CrNbS2 [Pc, No. 7] | r²SCAN+rVV10 | gain of a non-collinear order over the lowest collinear one 1.7 meV per magnetic atom | gain of a non-collinear order with the crystal held 0.0 meV per magnetic atom | gain of a non-coplanar order over the lowest flat or collinear one 0.0 meV per magnetic atom | gain of the lowest order found, collinear or not, over the try's own 8.1 meV per magnetic atom | angle between the nearest spins that lie on no one line 120 ° | net moment per magnetic atom with spins free to turn 0.00 μB
MnNi4Be2Ga [P4/mmm, No. 123] | DFT-LDA | gain of a non-collinear order over the lowest collinear one 0.0 meV per magnetic atom | gain of a non-collinear order with the crystal held 0.0 meV per magnetic atom | gain of a non-coplanar order over the lowest flat or collinear one 0.0 meV per magnetic atom | gain of the lowest order found, collinear or not, over the try's own 0.0 meV per magnetic atom | net moment per magnetic atom with spins free to turn 0.00 μB | magnetisation with spins free to turn 0.00 T
Mn2FeIr [P4/mmm, No. 123] | r²SCAN | gain of a non-collinear order over the lowest collinear one 47.0 meV per magnetic atom | gain of a non-collinear order with the crystal held 47.9 meV per magnetic atom | gain of a non-coplanar order over the lowest flat or collinear one 0.0 meV per magnetic atom | gain of the lowest order found, collinear or not, over the try's own 47.0 meV per magnetic atom | angle between the nearest spins that lie on no one line 157 ° | net moment per magnetic atom with spins free to turn 0.45 μB
CuFe2SnC2O4F12 [C2/c, No. 15] | r²SCAN+rVV10 | gain of a non-collinear order over the lowest collinear one 7.9 meV per magnetic atom | gain of a non-collinear order with the crystal held 7.1 meV per magnetic atom | gain of a non-coplanar order over the lowest flat or collinear one 0.0 meV per magnetic atom | gain of the lowest order found, collinear or not, over the try's own 7.9 meV per magnetic atom | angle between the nearest spins that lie on no one line 122 ° | net moment per magnetic atom with spins free to turn 1.22 μB
Fe2MoO6 [R3m, No. 160] | r²SCAN | gain of a non-collinear order over the lowest collinear one 12.2 meV per magnetic atom | gain of a non-collinear order with the crystal held 22.7 meV per magnetic atom | gain of a non-coplanar order over the lowest flat or collinear one 0.0 meV per magnetic atom | gain of the lowest order found, collinear or not, over the try's own 12.2 meV per magnetic atom | angle between the nearest spins that lie on no one line 120 ° | net moment per magnetic atom with spins free to turn 0.00 μB
FePd2Al3 [P-3m1, No. 164] | r²SCAN | gain of a non-collinear order over the lowest collinear one 11.2 meV per magnetic atom | gain of a non-collinear order with the crystal held 11.3 meV per magnetic atom | gain of a non-coplanar order over the lowest flat or collinear one 0.0 meV per magnetic atom | gain of the lowest order found, collinear or not, over the try's own 18.3 meV per magnetic atom | angle between the nearest spins that lie on no one line 120 ° | net moment per magnetic atom with spins free to turn 0.00 μB
Mn3CrO6 [Ia-3, No. 206] | r²SCAN | gain of a non-collinear order over the lowest collinear one 4.2 meV per magnetic atom | gain of a non-collinear order with the crystal held 5.2 meV per magnetic atom | gain of a non-coplanar order over the lowest flat or collinear one 0.9 meV per magnetic atom | gain of the lowest order found, collinear or not, over the try's own 4.2 meV per magnetic atom | angle between the nearest spins that lie on no one line 35 ° | net moment per magnetic atom with spins free to turn 0.00 μB
MnFe6In3GaTiO18 [Pnn2, No. 34] | r²SCAN+U | gain of a non-collinear order over the lowest collinear one 10.7 meV per magnetic atom | gain of a non-collinear order with the crystal held 9.1 meV per magnetic atom | gain of the lowest order found, collinear or not, over the try's own 10.7 meV per magnetic atom | angle between the nearest spins that lie on no one line 127 ° | net moment per magnetic atom with spins free to turn 0.47 μB | magnetisation with spins free to turn 0.11 T
CsFeO2 [P21, No. 4] | r²SCAN | gain of a non-collinear order over the lowest collinear one 24.9 meV per magnetic atom | gain of a non-collinear order with the crystal held 20.1 meV per magnetic atom | gain of a non-coplanar order over the lowest flat or collinear one 0.0 meV per magnetic atom | gain of the lowest order found, collinear or not, over the try's own 24.9 meV per magnetic atom | angle between the nearest spins that lie on no one line 135 ° | net moment per magnetic atom with spins free to turn 0.00 μB
MnOs2B2 [P-3m1, No. 164] | DFT-LDA | gain of a non-collinear order over the lowest collinear one 15.8 meV per magnetic atom | gain of a non-collinear order with the crystal held 15.8 meV per magnetic atom | gain of a non-coplanar order over the lowest flat or collinear one 0.0 meV per magnetic atom | gain of the lowest order found, collinear or not, over the try's own 98.6 meV per magnetic atom | angle between the nearest spins that lie on no one line 120 ° | net moment per magnetic atom with spins free to turn 0.00 μB
Mn3Pd [P-4m2] | r²SCAN | gain of a non-collinear order over the lowest collinear one 10.0 meV per magnetic atom | gain of a non-collinear order with the crystal held 14.4 meV per magnetic atom | gain of a non-coplanar order over the lowest flat or collinear one 0.0 meV per magnetic atom | gain of the lowest order found, collinear or not, over the try's own 31.2 meV per magnetic atom | angle between the nearest spins that lie on no one line 135 ° | net moment per magnetic atom with spins free to turn 0.00 μB